r2SCAN+rVV10 predicts that Hf3SnO8 (space group P2) has a net magnetic moment of 0.0 μB per atom.

r2SCAN predicts that vacancy-ordered double perovskite Rb2SnCl6 (space group Fm-3m) has a net magnetic moment of 0.0 μB per atom.

r2SCAN gives Zr5AlPb2 (space group I4/mcm) (remark: the magnetic order is undecided) a net magnetic moment of 0.1 μB per atom.

r2SCAN predicts that Y2Co3Ru (space group R-3m) has a net magnetic moment of 0.7 μB per atom.

r2SCAN gives Sr5CaO6 (space group C2/m) a net magnetic moment of 0.0 μB per atom.

r2SCAN gives Y2GaTe (space group Cmcm) a net magnetic moment of 0.0 μB per atom.

r2SCAN+rVV10 gives K2AsTe3 (space group P21/c) a net magnetic moment of 0.0 μB per atom.

r2SCAN+rVV10 gives Ni2MnTe3 (space group P21/m) (remark: the magnetic order is undecided) a net magnetic moment of 0.4 μB per atom.